Simulation summary

Task: estimate the PBEsol on r2SCAN geometries result for Pt on W's site in amorphous Ru46W28N26 (mean over sites) (remark: not checked against measurements; a learned potential made the glass; only 2 sites gave a value; sites were chosen for an easy hop of the host's atom).
Answer: vacancy binding energy, Eb, with a neighbouring W vacancy (positive if attractive) -0.04 eV, Em into a neighbouring V_W 1.21 eV and activation energy of the vacancy hop relative to that of W itself (difference in barriers minus vacancy binding) -0.05 eV

Q: What does r2SCAN on HSE06 geometries give for the Mg_Hf-Y_Hf complex in ordered Hf₀.₅Zr₀.₅O₂ (Pc) (polar orthorhombic phase, Hf and Zr in alternate (001) planes, charge 0, spin 1/2, about C1 symmetry, nucleus: Y with 7 O at 2.14 to 3.00 Å, part of the defect, 4.48 Å from the atom with the most spin) (remark: a lower, rearranged state exists; the isotropic part lacks core polarization)?
A: The isotropic part of the ⁸⁹Y hyperfine tensor is 0.07 MHz and the A_dip(⁸⁹Y) (A∥ = A_iso + 2A_dip) is -0.14 MHz.

Task: estimate the r2SCAN meta-GGA result for a Fᵢ center in trigonal W₂C (P3̄1m) (ground-state configuration, F adjacent to 8 C and 6 W) (remark: rough, from a coarse k-mesh).
Answer: relaxation volume ΔV_rel 7.3 Å^3

Task: estimate the r2SCAN on r2SCAN+rVV10 geometries result for an N atom (in F2N; bonded to 2 F, and to As of the surface) of reacted NF3 (split into F2N (on As) and F (on Ga and In)) on pristine In₀.₅Ga₀.₅As(110) (coverage 0.69 × 10¹⁴ cm⁻²) (remark: the alloy is an ordered stand-in; other products may be lower; less sure, as electrons probably drifted into a level that the hole pulls down).
Answer: final-state Bader charge of N, including the core-hole charge 0.05 e and increase in the adsorbate's Bader electron population with the core hole (an overestimate of the charge transfer) 0.62

Task: estimate the r2SCAN on HSE06 geometries result for the Ca_Ga-Li_Ga complex in monoclinic Ga₂O₃ (charge -2, spin 1/2, on the Ga site with 4 O at a mean 1.84 Å and the Ga site with 6 O at a mean 2.00 Å, about C1 symmetry, nucleus: O with 2 Ga at 1.78 to 1.84 Å and 1 Li at 1.84 Å, 2.66 Å from the atom with the most spin) (remark: in a test radical the isotropic part was over 25% off the all-electron value).
Answer: ¹⁷O A_iso -17.8 MHz and axial component of the ¹⁷O hyperfine tensor, (A∥ − A_iso)/2 -15.1 MHz

Q: What does PBEsol on HSE06 geometries give for the B_Si-B_Si complex in 3C-SiC (F4̄3m) (3C polytype, charge -1, spin 1/2, about Cs symmetry, nucleus: Si with 4 C at 1.87 to 1.90 Å, 1.87 Å from the atom with the most spin, mean of 2 alike)?
A: The atomic spin population (Voronoi partitioning) is 0.013 electrons.

Task: estimate the HSE06 hybrid DFT result for the P_Si-P_Si complex in orthorhombic Si₂N₂O (Cmc2₁) (lowest-energy structure taken separately for each charge) (remark: the pair may not be bound; not checked against measurements).
Answer: transition level ε(2+/0) measured from the VBM 3.29 eV, pressure coefficient of ε(+2/0) − EV 42 meV/GPa and d(EC − ET)/dp, +2/0 level 16 meV/GPa

Q: What does harmonic transition-state theory on RPBE//rev-vdW-DF2 give for the splitting of surface-bound MoOCl₄ into adsorbed MoCl₄ and one oxygen adatom on the silicon-terminated (110) face of Mo₃Si precovered with 5.2 iodine atoms per square nanometer (surface cell area 1.35 nm²) (remark: the layer rearranges into a higher form than its reference, and a lower one may exist; may be too fast, as any rise to the separated fragments isn't counted)?
A: The log10 of the forward rate coefficient in s⁻¹ at 200 °C is -10.1, the log10 of the forward rate coefficient in s⁻¹ at 300 °C is -6.3, the log10 of the forward rate coefficient in s⁻¹ at 400 °C is -3.6 and the log10 of the unblocked reaction probability per gas-surface encounter at 300 °C (no blocking by the layer) is -20.3.